First-principles data

## rhombohedral TiAlH6 (space group R-3, No. 148), lattice parameters set to CrAlH6 values
GGA-PBEsol results
nearest-neighbor distance averaged over all atoms: 1.732 Å
mean distance between the titanium site and the 6 closest atoms: 1.838 Å

## rhombohedral FrFeF6 (space group R-3m, No. 166), lattice parameters set to FrRuF6 values
HSE06 results
nearest-neighbor distance averaged over all atoms: 1.948 Å
mean distance between the iron site and the 6 closest atoms: 1.744 Å

## MgAuIn (space group F-43m), on the lattice of MgPtIn
r²SCAN results
nearest-neighbor distance averaged over all atoms: 2.736 Å
mean distance between the gold site and the 8 closest atoms: 2.736 Å

## SiSn (space group P-6m2), +1.6% biaxial strain in the (0001) plane, other dimensions held
HSE06 results
nearest-neighbor distance averaged over all atoms: 2.504 Å
minimum distance from Si to its nearest neighbors: 2.380 Å
longest Si–neighbour distance in the first coordination sphere: 2.629 Å

## monoclinic Tl2SnZn2Te4 (space group C2/m, No. 12), lattice parameters set to Cs2SnZn2Te4 values
HSE06 results
nearest-neighbor distance averaged over all atoms: 2.904 Å
mean distance between the thallium site and the 14 closest atoms: 4.073 Å

## GaAlAsSb (space group R3m), -3% biaxial strain in the (0001) plane, other dimensions held
r²SCAN results
nearest-neighbor distance averaged over all atoms: 2.476 Å
minimum distance from Al to its nearest neighbors: 2.432 Å
longest Al–neighbour distance in the first coordination sphere: 2.565 Å

## MgIr3 (space group Imm2), -2.25% biaxial strain in the (001) plane, other dimensions held
r²SCAN results
nearest-neighbor distance averaged over all atoms: 2.621 Å
minimum distance from Mg to its nearest neighbors: 2.614 Å
longest Mg–neighbour distance in the first coordination sphere: 2.789 Å

## monoclinic Bi4Te4SeS (space group P2/m, No. 10), lattice parameters set to Sn4Te4SeS values
r2SCAN+rVV10 results
nearest-neighbor distance averaged over all atoms: 2.965 Å
mean distance between the bismuth site and the 6 closest atoms: 2.986 Å

## trigonal AlBNP (space group P3m1, No. 156), +1.5% (0001) biaxial strain, out-of-plane dimension fixed
r²SCAN results
nearest-neighbor distance averaged over all atoms: 1.786 Å
minimum distance from P to its nearest neighbors: 1.997 Å
longest P–neighbour distance in the first coordination sphere: 1.997 Å

## HfZrCSe (space group P63mc), on the lattice of HfZrCS
r²SCAN results
nearest-neighbor distance averaged over all atoms: 2.382 Å
mean distance between the selenium site and the 6 closest atoms: 2.705 Å

## AgCuAl4 (space group R-3m), on the lattice of RuCuAl4
r²SCAN results
nearest-neighbor distance averaged over all atoms: 2.454 Å
mean distance between the silver site and the 8 closest atoms: 2.570 Å

## tetragonal Cu3WAs2 (space group P-4m2, No. 115), lattice parameters set to CrCu3As2 values
r²SCAN results
nearest-neighbor distance averaged over all atoms: 2.433 Å
mean distance between the tungsten site and the 12 closest atoms: 2.643 Å

## hexagonal BiHBr2 (space group P63/mmc, No. 194), lattice parameters set to YHBr2 values
r2SCAN+D3(BJ) results
nearest-neighbor distance averaged over all atoms: 2.602 Å
mean distance between the bismuth site and the 3 closest atoms: 2.203 Å

## trigonal NaMgAgF6 (space group P312, No. 149), lattice parameters set to NaMgCuF6 values
r²SCAN results
nearest-neighbor distance averaged over all atoms: 1.994 Å
mean distance between the silver site and the 6 closest atoms: 2.063 Å

## rhombohedral MgCdZnSe3 (space group R3m, No. 160), lattice parameters set to MgCdZnS3 values
HSE06 results
nearest-neighbor distance averaged over all atoms: 2.426 Å
mean distance between the selenium site and the 4 closest atoms: 2.454 Å

## tetragonal CdSc2Se4 (space group P-42m, No. 111), lattice parameters set to CdGa2Se4 values
r²SCAN results
nearest-neighbor distance averaged over all atoms: 2.537 Å
mean distance between the scandium site and the 4 closest atoms: 2.528 Å

## MgHg2ZnTe4 (space group P3m1), +1.12% shear strain between [11-20] and [0001]
HSE06 results
nearest-neighbor distance averaged over all atoms: 2.766 Å
minimum distance from Te to its nearest neighbors: 2.676 Å
longest Te–neighbour distance in the first coordination sphere: 2.836 Å

## Mo2Mn3Si (space group R-3m), on the lattice of Nb2Mn3Si
r²SCAN results
nearest-neighbor distance averaged over all atoms: 2.571 Å
mean distance between the molybdenum site and the 16 closest atoms: 2.888 Å

## rhombohedral YGaCO (space group R-3m, No. 166), lattice parameters set to ScGaCO values
HSE06 results
nearest-neighbor distance averaged over all atoms: 2.008 Å
mean distance between the yttrium site and the 6 closest atoms: 2.300 Å

## Al2PSb (space group C2/m), on the lattice of Ga2PSb
GGA-PBEsol results
nearest-neighbor distance averaged over all atoms: 2.625 Å
mean distance between the aluminum site and the 3 closest atoms: 2.537 Å

## LaAgZn2 (space group F-43m), on the lattice of ScAgZn2
r²SCAN results
nearest-neighbor distance averaged over all atoms: 2.782 Å
mean distance between the lanthanum site and the 8 closest atoms: 2.782 Å

## ScNbCo4 (space group F-43m), +2% biaxial strain in the (110) plane, other dimensions held
r²SCAN results
nearest-neighbor distance averaged over all atoms: 2.518 Å
minimum distance from Nb to its nearest neighbors: 2.796 Å
longest Nb–neighbour distance in the first coordination sphere: 2.957 Å

## rhombohedral CsCl3 (space group R-3m, No. 166), lattice parameters set to CsBr3 values
r²SCAN results
nearest-neighbor distance averaged over all atoms: 2.681 Å
mean first-shell distance at the Cl site: 2.319 Å

## 2H-tin(IV) sulfide, shear strain of +4.5% between the [11-20] and [1-100] directions
r2SCAN+D3(BJ) results
nearest-neighbor distance averaged over all atoms: 2.538 Å
minimum distance from S to its nearest neighbors: 2.538 Å
longest S–neighbour distance in the first coordination sphere: 2.601 Å